With LDA, we obtain for ordered Cd<sub>0.5</sub>Zn<sub>0.5</sub>S (space group P-4m2, no. 115) an electron effective mass of 0.13 m_0.

With SCC-DFTB (tight binding), we obtain for cubic diamond (C) (under biaxial strain of +0.8% in the (001) plane) an electron effective mass of 0.38 m_0. Measurements on unstrained C (diamond, Fd-3m) find an electron mass of 0.386 m_e (single crystal, conductivity, time-resolved cyclotron resonance).

With GGA-PBE, we obtain for cubic ZnS (under biaxial strain of +1.6% in the (001) plane) an electron effective mass of 0.18 m_0. As measured, unstrained ZnS (zincblende, F-43m) has an electron mass of 0.3 m_e (298 K).

Calculations on BN (space group F-43m) (-1% biaxial strain in the (001) plane) with RPBE yield an electron effective mass of 0.39 m_0.